DFT results

When gaseous MoCl2(CO)3⁺ (doublet, cation of: tricarbonyldichloromolybdenum) is calculated with PBE0-D3(BJ)//ωB97X-D3(BJ), the ΔE_el(doublet → quartet) is 0.40 eV.
When gaseous MoMe(CO)2 (name: dicarbonyl(methyl)molybdenum) is calculated with r2SCAN-D4//ωB97X-D3(BJ), the ΔE_el(doublet → quartet) is 0.52 eV.
We ran r2SCAN-D4//ωB97X-D3(BJ) on gaseous RhO3 (name: rhodium trioxide) and found that its ΔE_el(doublet → quartet) is 0.46 eV.
When gaseous RuO2F2⁻ (doublet, anion of: difluorodioxoruthenium) is calculated with B2GP-PLYP-D3(BJ)//ωB97X-D3(BJ), the ΔE_el(doublet → quartet) is 0.29 eV.
When gaseous Pt(OH)2⁺ (doublet, cation of: dihydroxoplatinum) is calculated with r2SCAN-D4//ωB97X-D3(BJ) (remark: a ground state's spin is unsure), the ΔE_el(doublet → quartet) is 0.22 eV.
We ran r2SCAN-D4//ωB97X-D3(BJ) on gaseous FeCpH(CO)2⁺ (doublet, cation of: dicarbonyl(cyclopentadienyl)hydridoiron) and found that its ΔE_el(doublet → quartet) is 0.81 eV.
When gaseous RuCl2Br2⁺ (doublet, cation of: dibromodichlororuthenium) is calculated with B2GP-PLYP-D3(BJ)//ωB97X-D3(BJ), the ΔE_el(doublet → quartet) is 0.40 eV.
We ran r2SCAN-D4//ωB97X-D3(BJ) on gaseous Ta(NH2)2 (name: diamidotantalum) and found that its ΔE_el(doublet → quartet) is 0.12 eV.
When gaseous MnMe(CO)3⁻ (doublet, anion of: tricarbonyl(methyl)manganese) is calculated with B2GP-PLYP-D3(BJ)//ωB97X-D3(BJ) (remark: spin-contaminated), the ΔE_el(doublet → quartet) is 0.86 eV.
We ran ωB97M-V//ωB97X-D3(BJ) on gaseous La(iPr-fmd)⁻ (doublet, anion of: (N,N'-diisopropylformamidinato)lanthanum) and found that its ΔE_el(doublet → quartet) is 0.60 eV.
We ran ωB97M-V//ωB97X-D3(BJ) on gaseous MoBr2(CO)2⁺ (doublet, cation of: dibromodicarbonylmolybdenum) and found that its ΔE_el(doublet → quartet) is 0.29 eV.
When gaseous Re(O)H⁺ (doublet, cation of: hydridooxorhenium) is calculated with r2SCAN-D4//ωB97X-D3(BJ) (remark: a ground state's spin is unsure), the ΔE_el(doublet → quartet) is -0.06 eV.
When gaseous TaMe3⁻ (doublet, anion of: trimethyltantalum) is calculated with ωB97M-V//ωB97X-D3(BJ) (remark: a ground state's spin is unsure), the ΔE_el(doublet → quartet) is 0.10 eV.
When gaseous Ru(OMe)2⁺ (doublet, cation of: dimethoxoruthenium) is calculated with r2SCAN-D4//ωB97X-D3(BJ) (remark: a ground state's spin is unsure), the ΔE_el(doublet → quartet) is -0.07 eV.
We ran PBE0-D3(BJ)//ωB97X-D3(BJ) on gaseous MoCp2Br2⁻ (doublet, in loosely held pieces, anion of: dibromobis(cyclopentadienyl)molybdenum) and found that its ΔE_el(doublet → quartet) is 0.44 eV.
When gaseous TiCl(NH2)⁻ (doublet, anion of: amidochlorotitanium) is calculated with r2SCAN-D4//ωB97X-D3(BJ), the ΔE_el(doublet → quartet) is 0.00 eV.